Q: What does ωB97X-D3(BJ) give for gaseous Ca(O2CH) (name: (formato)calcium)?
A: The Ca Hirshfeld charge is 0.45 e, the Hirshfeld charge on the formato ligand is -0.45 e, the Hirshfeld spin population on the Ca atom is 0.97 and the Hirshfeld spin population on the formato ligand is 0.03.